Computed values

formula & symmetry & system & method & remark & result \\
\hline
In₇Ga₃ & P1̄ & (011̄)-oriented surface, terminated by a half-occupied layer of Ga, with In beneath & DFT (r2SCAN) & - & surface energy per unit area 0.48 J m⁻² \\
Aurivillius-phase CaBi₂Ta₂O₉ & Cmc2₁ & substitutional Sn on the Bi site, in the growth that favours it most & r²SCAN with HSE06 band edges & - & defect formation energy at the valence band maximum (q = +1) -0.94 eV; defect formation energy at the valence band maximum (q = 0) 1.72 eV; defect formation energy at the valence band maximum (q = -1) 4.01 eV \\
CuPt₂S₄ & P2/m & (101̄)-oriented surface, S-terminated, with Pt₂S₂ beneath, from the bulk band edges & DFT (r2SCAN) & - & electron affinity 5.71 eV \\
alpha-GaGeTe & - & substitutional Se on the Te site, in the growth that favours it most & r²SCAN+rVV10 with HSE06 band edges & - & defect formation energy at the valence band maximum (q = 0) 0.04 eV; defect formation energy at the valence band maximum (q = -2) 2.81 eV \\
SnGe₄Te₅ & Immm & (010)-oriented surface, SnGe₄Te₅-terminated, with SnGe₄Te₅ beneath & r²SCAN+rVV10 & - & surface relaxation Δz of the outer Sn atoms (relative to the slab center, outward positive) -0.06 Å; surface relaxation Δz of the outer Ge atoms (relative to the slab center, outward positive) -0.26 Å \\
YVO4 & I41/amd & (101) surface, ending in Y over 2 O, from the bulk band edges & hybrid DFT (HSE06) & - & electron affinity 2.24 eV \\
Mo₂SbS₂ & P2₁/m & - & DFT (r2SCAN) & - & closest Mo–S contact distance 2.35 Å; closest Mo–Sb contact distance 2.88 Å \\
CaGe(PO₄)₂ & C2/c & (100)-oriented surface, terminated by a half-occupied layer of Ca, with O beneath, from the bulk band edges & DFT (r2SCAN) & - & ionization potential (IP) 5.13 eV \\
Cu₂ZnSiTeS₃ & Cm & Si vacancy & hybrid DFT (HSE06) & - & (-1/-2) thermodynamic transition level above the valence band edge 1.16 eV; (-1/-2) thermodynamic transition level below the conduction band edge 0.69 eV; (-2/-3) thermodynamic transition level above the valence band edge 1.22 eV; (-2/-3) thermodynamic transition level below the conduction band edge 0.63 eV; (-3/-4) thermodynamic transition level above the valence band edge 1.72 eV; (-3/-4) thermodynamic transition level below the conduction band edge 0.13 eV \\
Ca3(PO4)2 & R-3m & Li on Ca's site, site 6c at 0 0 0.2 & r²SCAN with HSE06 band edges & further charges may be stable & number of unpaired electrons (q = 0) 1; number of unpaired electrons (q = -1) 0.00 \\
ScMgPt2Ga4 & Amm2 & (001) surface, ending in Mg over 2 Ga and, on the other side, ending in Sc over 2 Ga & DFT (r2SCAN) & - & average surface formation energy 1.22 J m⁻²; average tensile surface stress (τ11 + τ22)/2 0.5 N/m \\
Mg₂Sn₂As₃P & C2 & substitutional Sb on the Sn site & r²SCAN+rVV10 with HSE06 band edges & - & number of unpaired electrons (q = +1) 0.00; number of unpaired electrons (q = 0) 1 \\
ScVPt₂Sn₂ & Pmn2₁ & (010)-oriented surface, VPtSn-terminated, with Pt beneath & DFT (r2SCAN) & - & surface energy per unit area 1.45 J m⁻² \\
SrAu₂O₄ & I4₁/a & interstitial Sr, in equilibrium with the phases into which the crystal would decompose & r²SCAN with HSE06 band edges & further charges may be stable & E_form (EF at midgap) 5.19 eV \\
CuAl3P2Se2 & P-4m2 & Al vacancy, site 2f at 0.5 0.5 0.26 & r²SCAN with HSE06 band edges & further charges may be stable & number of unpaired electrons (q = -2) 1; number of unpaired electrons (q = -3) 0.00 \\
Ge-I & - & Al–Bi defect pair (Al_Ge–Bi_Ge) & hybrid DFT (HSE06) & - & complex binding energy (> 0 is attractive) for Al_Ge⁻¹ + Bi_Ge⁺¹ ⇌ (Al_Ge–Bi_Ge)⁰ 0.41 eV \\